Calculated properties

[DD-PBE0 on HSE06 geometries] c-BN, (V_N–Mg_B) defect complex, charge -1, spin 1/2, about Cs symmetry, nucleus: B with 4 N at 1.56 Å, 2.46 Å from the atom with the most spin: isotropic ¹¹B hyperfine coupling constant = 13.3 MHz, ¹¹B anisotropic hyperfine constant b (A∥ = a + 2b) = 1.31 MHz, ¹¹B nuclear quadrupole coupling eQV_zz/h = -0.09 MHz, ∫(ρ↑ − ρ↓) dV over the atom's Voronoi cell = 0.013 electrons